Formula & Space group & Method & Result \\
\hline
Mg$_2$NiPdGa$_4$ & Amm2, orthorhombic & r²SCAN & hyperbolic spectral bandwidth Δ(ħω) 0.00 eV; mean imaginary dielectric constant ε₂ due to interband transitions at wavelengths of 800 to 2500 nm 38 \\
YMn3Pd12 & P4/mmm & r²SCAN & highest spin moment in any atom-centred sphere 4.21 μB \\
MgCoSn$_2$V$_3$(PO$_4$)$_6$ & P1, triclinic & r²SCAN+U & hole effective mass at 14° from [10$\bar{1}$] 36 m0 \\
C$_{10}$H$_{10}$Na$_2$O$_8$S$_2$ & P2$_1$/c, monoclinic & r²SCAN+rVV10 & 3p-projected electron count per S site in the occupied bands 1.5; band center ε_3p − E$_{VBM}$ of occupied S states -6.95 eV \\
La2Pt9Ga16 & Immm & r²SCAN & mean La Bader volume 21.5 Å3; mean Pt Bader volume 22.8 Å3; mean Ga Bader volume 13.7 Å3 \\
La3Rh7Cu2 & R-3m & r²SCAN & electric field gradient (EFG) V$_{zz}$ at copper nuclei -4.52 ×10²¹ V/m²; copper electric field gradient (EFG) asymmetry parameter 0.00; Cu quadrupolar coupling constant C$_Q$ (absolute value) 24.0 MHz; frequency of the uppermost Cu NQR line 12.0 MHz \\
Y$_4$HfIr$_5$ & P4/mmm, tetragonal & r²SCAN & R at λ = 450 nm 33 %; R at λ = 550 nm 50 %; R at λ = 633 nm 59 %; R at λ = 650 nm 60 % \\
hexagonal close-packed Al & - & r²SCAN & product of resistivity and electron mean free path along the least favourable axis 5.35 ×10⁻¹⁶ Ω m² \\
Sr2Pb2Cu2RuO8Cl & P4/mmm & r²SCAN & DOS at E$_F$ with SOC 0.015 per eV per atom \\
Cs$_3$Re$_2$OF$_{10}$ & I4/mmm, tetragonal & r²SCAN & mean Cs Bader volume 35.3 Å3; mean Re Bader volume 10.9 Å3; mean O Bader volume 15.1 Å3; mean F Bader volume 16.5 Å3 \\
MnAgAu$_2$ & I$\bar{4}$m2, tetragonal & r²SCAN & electric field gradient (EFG) V$_{zz}$ at manganese nuclei 0.59 ×10²¹ V/m²; manganese electric field gradient (EFG) asymmetry parameter 0.01; Mn quadrupolar coupling constant C$_Q$ (absolute value) 4.74 MHz; frequency of the uppermost Mn NQR line 1.42 MHz; electric field gradient (EFG) V$_{zz}$ at silver nuclei 1.99 ×10²¹ V/m²; silver electric field gradient (EFG) asymmetry parameter 0.02 \\
RbCrCl3 & C2/c & r²SCAN with spin–orbit coupling & magnetocrystalline anisotropy coefficient 0.12 MJ/m³; MCA energy 0.10 meV per magnetic atom \\
K$_5$ClF$_4$ & R$\bar{3}$m, rhombohedral & r²SCAN & electron density-of-states effective mass 0.56 m0; effective DOS N$_c$ (T = 300 K) 1e+19 cm^-3; spacing of the two lowest CBs 0.52 eV; hole effective mass 3.8 m0; hole DOS mass m$_{dh}$ 5.7 m0; hole effective density of states (Nv) at room temperature 3.4e+20 cm^-3 \\
BaCmF$_5$ & C2/c, monoclinic & r²SCAN & abs(m$_s$) on Cm (SOC) 6.27 μB \\
HfTa4Nb & P-3m1 & r²SCAN & mean Hf Bader volume 15.4 Å3; mean Ta Bader volume 19.6 Å3; mean Nb Bader volume 17.8 Å3 \\
Y$_5$RhAu$_2$ & Pbam, orthorhombic & r²SCAN & Fermi-level density of states 0.80 per eV per atom \\
CoPtSi4 & P4/mmm & r²SCAN & mean atomic volume 14.1 A^3/atom \\
CaCuAl & Pbcm, orthorhombic & r²SCAN & interband ε$_2$ at 0.5 eV 113; interband ε$_2$ at 0.75 eV 62; interband ε$_2$ at 1 eV 37; interband ε$_2$ at 1.25 eV 24; interband ε$_2$ at 1.5 eV 23; interband ε$_2$ at 2 eV 14 \\
FeSeO$_4$ & Pnma, orthorhombic & r²SCAN+U & splitting between the top valence band and the next same-spin band 0.00 eV \\
CaLaTi$_2$O$_6$ & Pc, monoclinic & r²SCAN+U & modulus of rigidity 85.4 GPa; elastic modulus (E) 221 GPa; Poisson ratio 0.30; density 5.18 g cm⁻³; bulk modulus 180 GPa; Ranganathan–Ostoja-Starzewski anisotropy index 0.12 \\
Ti$_2$NiRu & P4/mmm, tetragonal & r²SCAN & R at λ = 450 nm 50 %; R at λ = 550 nm 49 %; R at λ = 633 nm 52 %; R at λ = 650 nm 52 % \\
Ti$_5$FeSb$_3$ & P6$_3$/mcm, hexagonal & r²SCAN & Ti 3d PDOS at E$_F$ (states/eV/Ti atom) 1.00; Fe 3d PDOS at E$_F$ (states/eV/Fe atom) 0.43; Sb 5s PDOS at E$_F$ (states/eV/Sb atom) 0.010; Sb 5p PDOS at E$_F$ (states/eV/Sb atom) 0.086 \\
ZrCu4Si2 & P42/mnm & r²SCAN & real dielectric function ε$_1$(633 nm) -0.02; imaginary part of the relative permittivity at 633 nm 16 \\
MgMnP & P4/nmm, tetragonal & r²SCAN & R at λ = 450 nm 37 %; R at λ = 550 nm 42 %; R at λ = 633 nm 42 %; R at λ = 650 nm 42 % \\